Simulation summary

We ran PBEsol on rescaled r2SCAN geometries (VASP) on Sb on C's site at the intrinsic stacking fault on (111) in cubic carbon (Fd-3m) (charge state 0, carrier included as in heavily doped material, relative to the bulk site) (remark: not checked against measurements) and found that its E_site at d = 0.3 Å from the fault center (hexagonal layer) is -0.608 eV and its E_site at d = 1.8 Å from the fault center (hexagonal layer) is -0.214 eV.
When Y on B's site at the coherent twin boundary on (111) in cubic boron arsenide (F-43m) (rotational twin, 0 charge state, energy at its bulk site set to zero) is calculated with HSE06 on r2SCAN geometries (VASP) (remark: not checked against measurements), the site energy at 1.1 Å from the fault center toward the anion face (hexagonal stacking) is 0.037 eV and the segregation energy in a cubic-stacked layer 1.7 Å from the fault centre towards the cation face is -0.214 eV.
When Mg on Al's site at the intrinsic stacking fault on (111) in cubic aluminum nitride (F-43m) (charge q = -1, vs. the same site in the bulk on the polar fault's lower-energy side) is calculated with r2SCAN (VASP) (remark: not checked against measurements; uncertain by about 0.02 eV from the potential step across the fault), the E_seg (hexagonal stacking, 0.3 Å from the fault midplane toward the cation face) is 0.255 eV, the site energy at 2.2 Å from the fault center toward the anion face (hexagonal stacking) is 0.053 eV, the segregation energy in a cubic-stacked layer 2.8 Å from the fault centre towards the cation face is 0.438 eV, the E_site (cubic stacking, 4.7 Å from the fault midplane toward the anion face) is -0.022 eV and the E_site (cubic stacking, 12.3 Å from the fault midplane toward the anion face) is 0.001 eV.
When the solute Cu on the (111) surface of cubic iridium (Fm-3m) (unreconstructed vicinal (332) surface, close-packed B-type steps (triangular microfacet), terrace width 12.5 Å, one Cu per 8.1 Å of step length, relative to Cu substituting for a surface Ir atom at the terrace center) is calculated with RPBE on rescaled PBEsol geometries (remark: not checked against measurements), the substitutional site energy at a step-edge Ir position is -0.42 eV, the site energy of the solute embedded in the lower terrace in place of a top-layer iridium atom at the step foot is 0.42 eV, the relative energy of the step-bound adatom configuration (additional Ir atom taken at the bulk energy per atom) is -0.31 eV and the relative energy of the adatom-on-terrace configuration (additional Ir atom taken at the bulk energy per atom) is 0.16 eV.
When the solute Au on the (110) surface of cubic molybdenum (Im-3m) ((5 4 -1) vicinal without reconstruction, 11.5 Å wide terraces separated by steps running along [1-11], Au–Au spacing 8.1 Å parallel to the steps, with respect to Au replacing an outermost-layer Mo atom midway between steps) is calculated with PBEsol (remark: not checked against measurements), the substitutional site energy at a step-edge Mo position is -0.28 eV, the site energy of the solute embedded in the lower terrace in place of a top-layer molybdenum atom at the step foot is 0.69 eV, the relative energy of the step-bound adatom configuration (additional Mo atom taken at the bulk energy per atom) is -0.22 eV and the relative energy of the adatom-on-terrace configuration (additional Mo atom taken at the bulk energy per atom) is 0.24 eV.
When Al on Ag's site at the coherent twin boundary on (111) in cubic silver (Fm-3m) (with respect to the same site in the bulk) is calculated with r2SCAN (VASP) (remark: not checked against measurements), the E_site at d = 0.0 Å from the fault center (hexagonal layer) is -0.020 eV, the site energy at 2.4 Å from the fault center (cubic stacking) is 0.001 eV and the site energy at 4.8 Å from the fault center (cubic stacking) is 0.000 eV.